DFT results

crystal  symmetry  theory  bulk modulus B_0 [GPa]  lab value
La2 Pb1 S4  I-42d, No. 122  r²SCAN  68  -
Al5 C1 N4  R3m, No. 160  r²SCAN  196  -
Cu4 Li7 Mg1 Si4  P-43m, No. 215  r²SCAN  76  -
ordered Tl₂SiTe₂.₅Se₀.₅  P-1, No. 2  r²SCAN+rVV10  22  -
Rh2WO6  Pbcn  r²SCAN+U  241  -
YGeTaO6  P312  r²SCAN  172  -
Al2 O3  C2/m, No. 12  r²SCAN  194  Al2 O3 (phase not stated): bulk modulus = 255.07 GPa (298 K, adiabatic)
stannite Cu₂BeSnS₄  -  r²SCAN  81  -
Ni2Be3Si  P31m  r²SCAN  180  -
As1 Ca1 Co7 Hf5 Sb7 Ta1 Ti1  R3m, No. 160  r²SCAN  127  -
ordered Zr₁.₅Ti₀.₅Ni  Fd-3m, No. 227  r²SCAN  131  -
Na3SnBi2  Imma  r²SCAN+rVV10  27  -
ScTi2B4C  P63/mmc  r²SCAN  231  -
Be4 Ge4 Hf3 Lu1  Fmm2, No. 42  r²SCAN  133  -
Al2 Mg1 Rh3  P4/mmm, No. 123  r²SCAN  177  -
Hg1 In6 Te4  P-1, No. 2  r²SCAN+rVV10  36  -
Mn1 O4 Ti1 V1  P4₁22, No. 91  r²SCAN+U  165  -
Ga3 In2 O9 Sm1  P6₃cm, No. 185  r²SCAN  181  -
C4 Na3 S1  P3m1, No. 156  r²SCAN+rVV10  49  -
Rh5 Si3  Pbam, No. 55  r²SCAN  209  -
CuBe4  I-4  r²SCAN  137  -
O4 Sc1 Ta1  Cmmm, No. 65  r²SCAN  208  -
MgNb2O4  P63/mmc  r²SCAN  163  -
LiMnFeSiN4  I-4  r²SCAN  162  -